Computed values

(110) zinc-blende CdTe surface, t$_{film}$ = 4.6 Å by PBEsol -> electron affinity (EA) 3.38 eV [experiment: CdTe (cubic, F-43m): electron affinity = 4.28 eV]
(001) rutile SnO$_{2}$ surface, t$_{film}$ = 6.4 Å by HSE06@PBE -> electron affinity (EA) 5.89 eV [experiment: SnO2 (P42/mnm): electron affinity = 4.8 eV]
PbBr$_{2}$, sheet by r2SCAN+rVV10 -> electron affinity (EA) 4.06 eV
Pb2CdS2Se (P-3m1), (10-10) surface, 3.6 Å film by PBEsol -> electron affinity (EA) 4.06 eV